{"compound": "Si0.5Ge0.5(100)-(2×1), with one H on each dimer atom", "system": "etch step (*Ge)(*Si)(*SiH)GeH + HCl(g) → (*Si)(*SiH)GeHCl + *GeH (HCl breaking the Ge-Ge back bond), at the Ge that starts bonded to H at 1.54, Si at 2.40, Si at 2.46 and Ge at 2.44 Å, whose 2.44 Å bond breaks, 1.22 nm² cell", "method": "r2SCAN+rVV10", "remark": "one random arrangement of the alloy", "equilibrium length of the product's new Ge-Cl bond [Å]": 2.19, "equilibrium length of the product's new Ge-H bond [Å]": 1.53}